Calculated properties

PBEsol Born charges predicts that the cell's unreacted O-H bonds (5, held in place) around the step O-H* + RuCp2 → O-Ru(C5H5)* + CpH on SiO2(101) (α-cristobalite, 4.9 single silanols/nm²) (lateral cell size 1.6 nm²) (remark: not checked against measurements; rough, from few k-points) has a summed infrared intensity of their stretches (before the step, field normal to the surface) of 34 km/mol.